DFT results

Task: estimate the MACE-MPA-0 (machine-learned potential) result for Ta2MoN3 in P-6.
Answer: V/N 11.0 Å^3/atom

Q: What does DFT (LDA) give for cubic InCu2Y in Fm-3m (lattice fixed to that of YAg2In)?
A: The lowest Γ-point phonon frequency excluding acoustic modes (imaginary reported as negative) is 67.71 cm-1.

Task: estimate the WC result for half-Heusler NiLuSb.
Answer: calculated VBM–CBM gap 0.21 eV

Q: What does DFT-PBEsol give for cubic AlGa3P4 in P-43m?
A: The m_h* (harmonic average over directions) is 0.244 m_0.